{"compound": "AuCs2H5 (100)", "space_group": "I4mm, tetragonal", "system": "film thickness 12.4 Å", "method": "r²SCAN", "ionisation energy [eV]": 3.2}
{"compound": "CuSO4", "system": "Cl substituting for O (1-fold site) in a sheet, 1 in 16", "method": "HSE06", "remark": "not the ground state; doubtful", "ionisation energy [eV]": 5.8}
{"compound": "ULi3O4 (100)", "space_group": "I4/mmm, tetragonal", "system": "film thickness 6.7 Å", "method": "HSE06", "remark": "doubtful: the result may owe much to the strain of another method's geometry", "ionisation energy [eV]": 2.7}
{"compound": "In2Te3 (0001)", "space_group": "R-3c, rhombohedral", "system": "film thickness 10.0 Å", "method": "HSE03", "remark": "doubtful: this k-mesh is coarse for a metal", "ionisation energy [eV]": 5.8}
{"compound": "Ta2VO6", "space_group": "C2/m", "system": "(010) surface, 3.7 Å film", "method": "r²SCAN", "ionisation energy [eV]": 3.8}
{"compound": "Ag2RbCl3", "system": "(010)-oriented film, thickness t ≈ 8 Å (ordered-cell indices), Au substitution at the outermost Ag sites", "method": "r²SCAN", "ionisation energy [eV]": 5.2}
{"compound": "Na3Ba3PBi2 (10-10)", "space_group": "P-62m, hexagonal", "system": "film thickness 21.7 Å", "method": "r²SCAN", "ionisation energy [eV]": 2.9}
{"compound": "SmSeO3Cl (010)", "space_group": "Pnma, orthorhombic", "system": "film thickness 3.6 Å", "method": "PBEsol", "ionisation energy [eV]": 6.2}
{"compound": "PdRb2Cl3I (110)", "space_group": "Amm2, orthorhombic", "system": "film thickness 4.1 Å", "method": "r²SCAN", "ionisation energy [eV]": 5.8}
{"compound": "InLiSe2 (10-10)", "space_group": "R-3m, rhombohedral", "system": "film thickness 6.7 Å", "method": "r²SCAN", "ionisation energy [eV]": 6.0}
{"compound": "BaNa2SiSe4 (100)", "space_group": "I-42m, tetragonal", "system": "film thickness 3.7 Å", "method": "r²SCAN", "ionisation energy [eV]": 5.6}
{"compound": "SnCdO3 (010)", "space_group": "P21/m, monoclinic", "system": "film thickness 6.5 Å", "method": "HSE06", "ionisation energy [eV]": 7.1}
{"compound": "GaB2As2Sb (100)", "space_group": "Imm2, orthorhombic", "system": "film thickness 5.3 Å", "method": "HSE06", "ionisation energy [eV]": 5.1}
{"compound": "AlGaS2Se (010)", "space_group": "Cm, monoclinic", "system": "film thickness 11.2 Å", "method": "PBEsol+D3(BJ)", "ionisation energy [eV]": 6.1}
{"compound": "HgCdS2", "system": "(100)-oriented film, approximately 10 Å thick, {110} in cubic notation, with tellurium replacing the outermost sulfur", "method": "PBEsol", "ionisation energy [eV]": 4.8}
{"compound": "Sn5S6 (010)", "space_group": "C2/m, monoclinic", "system": "film thickness 11.2 Å", "method": "HSE06", "ionisation energy [eV]": 5.2}